DFT results

hydroxylated monoclinic HfO2(001), with 7.6 bridging OH per nm², surface O atom (bonded to H and 2 Hf; accepting an H bond from O, donating an H bond to O; 0.2 Å below the adsorbate-free surface's top heavy atom) beside reacted hexafluoroacetylacetone (enol) (split into C5HF6O2 (on Hf) and H (on O)), coverage 0.95 per nm² / r2SCAN ΔSCF on r2SCAN+rVV10 geometries (remark: its lab check passed, but had no case like this; other products may be lower) / O 1s BE (vs. E<sub>vac</sub> of the adsorbate-free surface, one-point calibration to experiment) 536.53 eV / O 1s core-level shift with respect to the substrate line 1.22 eV / O 1s BE shift from the substrate line (initial-state part only) 0.43 eV / O 1s core-level shift from the substrate line (final-state part only) 0.79 eV